Simulation summary

Q: What does DFT (r2SCAN) give for the CuLiNi2Ru2Si2 (112) surface [P-4m2, No. 115] (remark: on (112), O next to Li and Si, H to Cu, Ni and Ru)?
A: The dissociative chemisorption energy of H2O with fragments on neighbouring sites at the r²SCAN level is -1.49 eV.

Task: estimate the DFT (r2SCAN) result for the CoFeSi2 (100) surface [P21, No. 4] (remark: on (100), O next to Co and Si, H to Fe).
Answer: dissociative chemisorption energy of H2O with fragments on neighbouring sites at the r²SCAN level -1.17 eV

Q: What does DFT (r2SCAN) give for the (0001) surface of Ta2AlC MAX phase [P63/mmc] (remark: on the Al side of (0001), next to Al)?
A: The dissociative chemisorption energy of H2O with fragments on neighbouring sites at the r²SCAN level is -1.90 eV.

Task: estimate the DFT (r2SCAN) result for the (310) surface of rock-salt TiC [Fm-3m] (remark: on (310), O next to Ti, H to C).
Answer: dissociative chemisorption energy of H2O with fragments on neighbouring sites at the r²SCAN level -2.41 eV

Q: What does DFT (r2SCAN) give for the C2Nb5 (001) surface [C2/c, No. 15] (remark: on (001), O next to Nb, H to C)?
A: The dissociative chemisorption energy of H2O with fragments on neighbouring sites at the r²SCAN level is -1.99 eV.

Task: estimate the DFT (r2SCAN) result for the TiW3 (001) surface [Immm, No. 71] (remark: on the TiW side of (001), next to Ti and W).
Answer: dissociative chemisorption energy of H2O with fragments on neighbouring sites at the r²SCAN level -3.42 eV